AgGaSeTe in I2$_{1}$2$_{1}$2$_{1}$, no. 24 | DFT (r2SCAN) | ΔE$_{f}$: -0.43 eV/atom
TiV$_{2}$O$_{6}$ (titanium vanadium oxide) in Cm, no. 8 | r2SCAN+U | volume: 10.9 Å3/atom
Na$_{3}$BiO$_{4}$ (sodium bismuth oxide) in P2/c, no. 13, gap: HSE06, wavelength: 589, thickness: 500 | r2SCAN with independent particles and HSE06's gap, at long wavelengths | n(0) (IPA): 1.92 | IPA birefringence Δn(0) in the static limit: 0.085
Tl$_{2}$HgSnSe$_{4}$ (thallium mercury tin selenide) in I$\bar{4}$2m, no. 121 | DFT (r2SCAN) | density ρ: 7.47 g/cm^3 | energy above the lowest-energy combination of other phases: -9 meV atom⁻¹ | cohesion energy: 2.69 eV/atom [experiment: density = 7.7871 g/cm³ (tetragonal, X-ray density)]